{"formula": "InAl2Sb3", "sg": "I-4m2, no. 119", "xc": "DFT-r2SCAN", "lowest optical phonon at the zone centre (negative if imaginary) [cm⁻¹]": 50.36}
{"formula": "Ga2AlN2As", "sg": "P3m1, no. 156", "case": "in the unit cell of Ga2AlN2P", "xc": "DFT-HSE06", "lowest optical phonon at the zone centre (negative if imaginary) [cm⁻¹]": 66.00}
{"formula": "SrMo2Si2C", "sg": "P4/mmm, no. 123", "xc": "DFT-r2SCAN", "lowest optical phonon at the zone centre (negative if imaginary) [cm⁻¹]": 139.0}
{"formula": "CdHg3Zn2Se6", "sg": "P3m1, no. 156", "xc": "DFT-r2SCAN", "lowest optical phonon at the zone centre (negative if imaginary) [cm⁻¹]": 15.55, "mean lattice thermal conductivity at 300 K [W/(m K)]": 0.784, "lattice thermal conductivity across the c axis at 300 K [W/(m K)]": 0.963, "mean lattice thermal conductivity at 300 K with a single isotope of each element [W/(m K)]": 0.790}